- substitutional N at the O site in amorphous InGaZnO₄, O site originally coordinated by Ga (1.92 Å) and three Zn (1.94, 1.99, 2.06 Å), E_F at the CBM, referenced to ½N₂ and ½O₂: HSE06 (relaxed in HSE06) (remark: a learned potential made the glass; not checked against measurements, and a related check on crystals missed; one site in one model) formation energy of the defect in the +1 charge state 5.98 eV, formation energy of the defect in the 0 charge state 4.91 eV, formation energy of the defect in the -1 charge state 3.53 eV
- substitutional F at the O site in a-InGaZnO with In:Ga:Zn = 3:1:2, O site coordinated by one Ga (1.88 Å), one Zn (2.01 Å) and two In (2.10, 2.16 Å) in the pristine host, Fermi level at CBM, relative to ½F₂ and ½O₂: HISS (remark: a learned potential made the glass; not checked against measurements; one site in one model; may include the glass's own relaxation) formation energy of the defect in the +1 charge state -0.48 eV
- SiF3 adsorbed on Mo(321) precovered with 16.2 Si per nm², 1.11 nm² cell: optB88-vdW//rev-vdW-DF2 (remark: the same calculation in rev-vdW-DF2 missed its lab check on clean surfaces) energy of formation from HF(g), SiH₄(g) and H₂(g) -4.40 eV, shift in adsorption energy vs. the clean surface (positive if weaker) 1.04 eV
- RhO(cod) adsorbed on Rh(111), cod: 1,5-cyclooctadiene: RPBE//rev-vdW-DF2 (remark: the same calculation in rev-vdW-DF2 missed its lab check) formation energy ΔE_f with respect to solid rhodium and gaseous CH₄, H₂O and H₂ 9.85 eV
- CH₂NC(ads) on NiSi₂(111) with Si termination: RPBE//rev-vdW-DF2 (remark: the same calculation in rev-vdW-DF2 missed its lab check) energy of formation from CH₄(g), NH₃(g) and H₂(g) 4.46 eV
- CH₃C(O)O on Ru(101̄1): r²SCAN+rVV10//rev-vdW-DF2 (remark: the same calculation in rev-vdW-DF2 missed its lab check) energy of formation from CH₄(g), H₂O(g) and H₂(g) 0.94 eV
- interstitial F in amorphous In-Ga-Zn-O with an In:Ga:Zn atomic ratio of 4:1:1, fluoride site in the -1 state, F bound to 2 In (2.19, 2.25 Å), E_F at the CB edge, ref. ½F₂: DFT-r2SCAN (remark: a learned potential made the glass; not checked against measurements; one site in one model; includes a lasting rearrangement of the glass) formation energy of the defect in the -1 charge state -2.79 eV
- CNH adsorbed on Si/Ti-terminated C54-TiSi2(131) (axes a < b < c): optB88-vdW//rev-vdW-DF2 (remark: the same calculation in rev-vdW-DF2 missed its lab check) energy of formation from CH₄(g), NH₃(g) and H₂(g) 1.15 eV
- C* on Hf/N-terminated HfN(100): RPBE//rev-vdW-DF2 (remark: the same calculation in rev-vdW-DF2 missed its lab check; the program warned about an electronic state) ΔE_f [CH₄(g)/H₂(g) reference] 2.94 eV
- cyclo-C(CH₃)CH₂CH₂CH₂CH₂/Al₃Sc(111) (Al/Sc termination): optB88-vdW//rev-vdW-DF2 (remark: the same calculation in rev-vdW-DF2 missed its lab check) ΔE_f [CH₄(g)/H₂(g) reference] 4.24 eV
- IrO on Ir(111): rev-vdW-DF2 (remark: this method missed its lab check) formation energy, ΔE_form, using solid Ir, H₂O gas and H₂ gas as references 1.27 eV
- Cl-doped amorphous In-Ga-O (one Cl_O, In:Ga = 3:1), mean over sites, E_F = E_c, versus ½Cl₂ and ½O₂: DFT-r2SCAN (remark: a learned potential made the glass; not checked against measurements; some sites trap no further electrons) formation energy of the defect in the +1 charge state 1.86 eV
- Al/Co-terminated CoAl(110) with adsorbed CH₃NHCH₂: r²SCAN+rVV10//rev-vdW-DF2 (remark: the same calculation in rev-vdW-DF2 missed its lab check; the slab's lower magnetic state isn't used) energy of formation from CH₄(g), NH₃(g) and H₂(g) 1.25 eV
- C/CoSi(100) (Co/Si termination, Si precoverage 12.8 nm⁻²), slab area 1.17 × 10⁻¹⁴ cm² per cell: RPBE//rev-vdW-DF2 (remark: the same calculation in rev-vdW-DF2 missed its lab check on clean surfaces; the surface itself rearranges) ΔE_f [CH₄(g)/H₂(g) reference] 2.46 eV, shift in adsorption energy vs. the clean surface (positive if weaker) -0.63 eV
- F on O's site in amorphous In-Ga-Zn oxide (In:Ga:Zn = 1:4:1), at an O site originally bonded to Ga at 1.91 Å, Zn at 1.92 Å, In at 2.44 Å, Fermi level at the conduction band minimum, against ½F2 and ½O2: DFT-HSE06 (remark: a learned potential made the glass; not checked against measurements; one site in one model) formation energy of the defect in the +1 charge state -0.91 eV, formation energy of the defect in the -1 charge state -0.05 eV
- CH₃C(C)CH₂ on Ni(111): optB88-vdW//rev-vdW-DF2 (remark: the same calculation in rev-vdW-DF2 missed its lab check) ΔE_f [CH₄(g)/H₂(g) reference] 3.56 eV